Calculated properties

(0001) surface of β-Si3N4 with 6.0 NH2 nm⁻² and 6.0 NH nm⁻², etch step (*N)2(*NH)Si(NH2) + SF4(g) → (*N)2(*NH)SiF + SF3(NH2)(g) (SF4 replacing NH2), 1.50 nm^2 surface supercell by rev-vdW-DF2//r²SCAN+rVV10 (remark: r2SCAN+rVV10 missed its lab check on barriers) -> activation energy from the adsorbed state 1.39 eV, transition-state energy relative to the separated reactants 0.76 eV, Ea,rev (from the adsorbed products) 2.87 eV
bare Cu(111), Cl atom (in Cl2OP; bonded to P) of reacted POCl3 (split into Cl2OP (on Cu) and Cl (on Cu)), coverage 1.14 per nm² by r²SCAN ΔSCF on r²SCAN+rVV10 geometries (remark: not checked against measurements; other products may be lower) -> ΔBE(Cl 2p3/2) vs. Cl bonded to P in POCl3(g) (adsorbate-free surface work function Φ added) -3.32 eV, Cl 2p3/2 binding-energy shift excluding final-state relaxation, relative to Cl bound to P in gaseous POCl3 and aligned to the vacuum level by adding the adsorbate-free work function -0.77 eV, screening term in ΔEB(Cl 2p3/2) relative to P-bound Cl in POCl3(g), with the adsorbate-free work function φ added to the Fermi-referenced EB -2.55 eV
GeH4 adsorbed on TiN(111) with O occupying all sites of the next N layer, molecular adsorbate, areal density 1.08 nm⁻² by vdW-DF2 (remark: not checked against measurements; an idealized termination) -> adsorption energy E_ads (negative = exothermic) -0.21 eV
a-SiOCN containing 11 at.% H (Si40O40N18C10H14 cell), one Cl2 molecule by PBE0-D3(BJ) on r²SCAN+rVV10 geometries (remark: not checked against measurements; the glass is a bond-switching model; for the intact gas, which may also react with the glass; may be too low, as a cell with no path isn't counted) -> median of ETS − E_gas for permeation over 2 cells (TS: highest point of the easiest path through the glass, gas: free-gas reference state) 0.38 eV, median diffusion barrier over 2 cells (highest point on the lowest-barrier path through the glass, relative to the lowest-energy site) 0.87 eV
cubic scandium oxide, chlorine on the oxygen site by DD-RSH-CAM (remark: the host's gap may be too wide; this method missed its lab check) -> (+/0) CTL above the VBM 6.03 eV, donor ionization energy (+/0) 1.25 eV, acceptor ionization energy (0/−) 6.32 eV, (0/−) CTL below the CBM 0.95 eV
10-cation-layer free-standing (11-20) slab of hexagonal wurtzite ZnO (P63mc), after adsorption of 2 H2O per 29 Å² on each of the two surfaces by r²SCAN+rVV10 (remark: not checked against measurements; sensitive to the arrangement of H) -> mean bond length of H2O with 1 nearest-neighbour cation at the face of higher vacuum energy 2.02 Å, average Bader charge of H2O bonded to 1 cation on the surface with the higher vacuum level 0.01 e
loss of one N atom from adsorbed CH3N to the Co(0001) surface, leaving CH3* and N* by harmonic transition-state theory on rev-vdW-DF2 (remark: this method missed its lab check on barriers) -> lg(k_fwd/s⁻¹) at 200 °C -2.6, lg(k_fwd/s⁻¹) at 300 °C 0.2, lg(k_fwd/s⁻¹) at 400 °C 2.1, log10 of the reverse rate constant in s⁻¹ at 300 °C, per site at unit coverages 0.5
ZnI2 (zinc iodide) in I41/acd, #142 by RPBE//rev-vdW-DF2 (remark: not checked against measurements) -> harmonic formation enthalpy at 298 K relative to solid Zn and gaseous I2 at 1 bar -0.622 eV atom⁻¹